Computed values

DFT (PBE) predicts that the Hf1 O4 Ti1(100) surface (space group I-4m2, #119) (3.9 Å film) has a mean distance to the nearest neighbour of 1.904 Å, a distance between the film's outermost nuclei of 3.247 Å and a shortest distance between two atoms of 1.789 Å.
DFT (PBE) gives Hf1 Nb2 O8 Ti1 (space group Cm, #8) a volume of 12.8 Å³/atom.
hybrid DFT (HSE06) predicts that Cd on the Zn site (Cd_Zn) in H4 N2 Se1 Zn1 (space group P21, #4) (1 in 4) has a calculated widest gap near the Fermi level of 3.408 eV and a calculated gap between filled and empty levels of 3.408 eV.
DFT (PBEsol) gives BTaO4 (space group I41/amd) a calculated band gap of 3.52 eV.
PBE+D3(BJ) gives As on the S site (As_S) (site 2 of 5) in S5 Se1 Sn2 Zr1 (space group P3m1, #156) (2.86% As) a lattice constant a of 3.697 Å, a lattice constant c of 17.34 Å, a mean distance from the doped site to its 3 nearest neighbours of 2.676 Å and a change in volume per atom of -0.031 %.
r2SCAN+D4 gives a sheet of S3 Sb2 (space group R-3m, #166) (3 layers) an electron effective mass of 0.16 m_e.
DFT (r2SCAN) predicts that a sheet of Ga1 Se1 (space group C2/m, #12) (1 layer) has an ionization potential of 5.52 eV. In the lab, Ga1 Se1 (phase not stated) shows an ionisation energy of 5.4 eV.
DFT (r2SCAN) gives the In1 O3 Sc1(11-20) surface (space group R3c, #161) (5.4 Å film) an ionization potential of 6.73 eV.